Calculated properties

Task: estimate the r2SCAN on r2SCAN+rVV10 geometries result for an m-HfO$_2$ (001) slab in vacuum (P21/c, 6 cation layers) (with 2 × (O replaced by 2 F) on each face per 26 Å² cell) (remark: not checked against measurements).
Answer: surface energy per unit area (mean of both faces, relative to the crystal and free HF and H2O at 0 K) -1.1 J/m², total energy referenced to the monoclinic (P21/c) bulk crystal and isolated HF and H$_2$O at T = 0 K -299.6 meV per cation, reaction energy ΔE$_r$ of the pristine film with HF, releasing H$_2$O, per O replaced by 2 F (negative if favourable) -2.353 eV and magnitude of the vacuum-level offset between the two faces 0.00 eV

Task: estimate the r2SCAN+rVV10 result for an m-Hf$_{0.5}$Zr$_{0.5}$O$_2$ (-101) slab in vacuum (P21/c, 8 cation layers) (Hf and Zr in alternate planes, 2×1 cell, bare) (remark: not checked against measurements).
Answer: surface energy per unit area (mean of both faces) 1.7 J/m², energy above the bulk monoclinic (P21/c) polymorph 471.8 meV per cation and magnitude of the vacuum-level offset between the two faces 0.00 eV

Task: estimate the HSE06 on r2SCAN+rVV10 geometries result for a polar o-phase (Pca21) ZrO$_2$ (110) film with 8 layers of metal ions and vacuum on both sides (polar axis c, with 1 HF taken up on each face per 37 Å² cell) (remark: not checked against measurements).
Answer: surface energy per unit area (mean of both faces, relative to the crystal and free HF at 0 K) 0.4 J/m², E$_{form}$ from bulk monoclinic P21/c and free molecular HF at 0 K 177.9 meV per cation, relative energy of the parent bulk polymorph, referenced to bulk monoclinic P21/c 62.7 meV per cation and ΔE$_{ads}$ per HF vs. the bare slab (exothermic if negative) -2.627 eV